DFT results

DD-r2SCAN gives interstitial H next to interstitial H in ferroelectric orthorhombic HfO$_2$ (in its lowest form at each charge) (remark: not checked against measurements) a relaxation volume (charge 0) of 5.3 Å³, a slope of the formation energy with tensile biaxial strain in the (001) plane (charge 0) of -126 meV/% and a slope of the formation energy with tensile strain under uniaxial stress along [100] (charge 0) of -32 meV/%. r2SCAN predicts that interstitial Mn in β-SiC (in the lowest form on its migration path) (remark: not checked against measurements) has a relaxation volume (charge +2, Fermi level at the valence band top) of 12.3 Å³ and a relaxation volume (charge +2, Fermi level at the conduction band bottom) of 11.4 Å³. DD-r2SCAN predicts that an In substitutional next to a lattice vacancy in Si (in its lowest form at each charge) has a relaxation volume (charge +1, Fermi level at the valence band top) of -11.3 Å³, a relaxation volume (charge +1, Fermi level at the conduction band bottom) of -14.0 Å³, a slope of the formation energy with tensile biaxial strain in the (001) plane (charge +1, Fermi level at the valence band top) of 88 meV/%, a slope of the formation energy with tensile strain under uniaxial stress along [110] (charge +1, Fermi level at the valence band top, minimum over orientations) of -1 meV/% and a slope of the formation energy with tensile strain under uniaxial stress along [110] (charge +1, Fermi level at the valence band top, maximum over orientations) of 84 meV/%.